With HSE06, we obtain for In2Ga4NP4As (P1) a calculated band gap Eg of 1.06 eV. Calculations on Pb7Se2Te5 (C2/m) with HSE06 yield a calculated minimum vertical band gap of 0.983 eV. Calculations on BeI4Zn (I222) with SevenNet-l3i5+D3(BJ) (machine-learned potential) yield a volume of 33.9 Å3/atom. Measurements on Cu2GeS3 (Cc) find a = 5.3 Å (on the paper's own axes). Measurements on unstrained Cu2GeS3 (Cc) find a density of 4.36 g/cm³. Calculations on monoclinic copper germanium sulfide (-0.8% strain applied along the [001] axis) with r2SCAN yield an a-axis lattice constant of 6.418 Å, a lattice constant b of 11.25 Å, a unit-cell parameter c of 6.392 Å, a crystallographic density Dx of 4.496 g/cm³, a mean nearest-neighbor separation of 2.245 Å and a min. Cu–1NN distance of 2.271 Å. With PET-MAD-S 1.6 (machine-learned potential), we obtain for Mo3Nb4Ta (P4/mmm) a GH of 60.15 GPa, a Hill-averaged Young's modulus of 158.3 GPa, an elastic constant C11 of 252.9 GPa, an elastic constant C12 of 90.51 GPa, an elastic constant C13 of 90.57 GPa and an elastic constant C33 of 241.9 GPa. With PET-OMat-S (machine-learned potential), we obtain for C4MoW3 (Pmm2) a GH of 254.9 GPa, a Hill-averaged Young's modulus of 621.2 GPa, a VRH Poisson's ratio of 0.219, an isotropic aggregate VP of 7.187 km/s, a polycrystalline transverse sound velocity of 4.313 km/s and a θD from the mean sound velocity of 647.9 K. Calculations on Al5Bi2PSb2 (R3m) with r2SCAN yield a calculated band gap Eg of 0.18 eV. With r²SCAN+D3(BJ), we obtain for SeTe2Ti (P21/m) a DOS within ~0.4 eV of EF of 0.262 states/eV per atom, a maximum zone-centre phonon frequency ω_max of the modelled cell of 283.4 cm⁻¹ and a formation energy referenced to the P21/m phases of TiSe3 and TiTe3 of -12.88 meV/atom. Calculations on Ti3Zn2In (P4/mmm) with PBEsol yield a DOS within ~0.2 eV of EF of 1.039 states/eV per atom, a GH of 55.09 GPa, a Hill-averaged Young's modulus of 143.0 GPa, an elastic constant C11 of 158.2 GPa, an elastic constant C12 of 97.03 GPa and an elastic constant C13 of 96.48 GPa. Calculations on AuPtZr2 (P4/mmm) with r2SCAN yield a DOS within ~0.2 eV of EF of 1.038 states/eV per atom, a mean magnitude of the group velocity on the Fermi surface of 5.060 10⁵ m/s, an elastic constant C11 of 174.9 GPa, an elastic constant C12 of 104.6 GPa, an elastic constant C13 of 162.3 GPa and an elastic constant C33 of 216.4 GPa. With PBEsol, we obtain for AuLa5S8 (I-4) a formation enthalpy of -1.94 eV/atom. Calculations on BGaNbTa (Cm) with r²SCAN+D3(BJ) yield a DOS within ~0.4 eV of EF of 0.318 states/eV per atom. With r2SCAN, we obtain for C3Si2Ti (P63mc) (+3% strain applied along the [0001] axis) a frequency of the lowest Γ-point optical mode (negative values denote imaginary frequencies) of 52.14 cm⁻¹, a mean phonon thermal conductivity κph at a temperature of 300 K of 115.0 W/m-K, a κL perpendicular to c at 300 K of 150.5 W/m-K, a c-axis lattice thermal conductivity at 300 K of 43.91 W/m-K and an isotopically pure lattice thermal conductivity κ_pure at 300 K, averaged over x, y and z of 128.4 W/m-K. Calculations on CsRbGa2O4 (I-4) with r²SCAN+D4 yield an average ε∞ of 3.189, a directionally averaged long-wavelength refractive index of 1.786 and a ne − no of -0.023. Calculations on In4GaP3As2 (R3m) with GFN1-xTB (tight binding) (remark: without LO-TO splitting) yield a highest Γ-point phonon frequency of 360 cm⁻¹. Calculations on AlCr2Fe (Pmmm) (biaxially strained by +2.4% in the (001) plane) with PBEsol (remark: doubtful) yield a volume of 11.9 Å3/atom.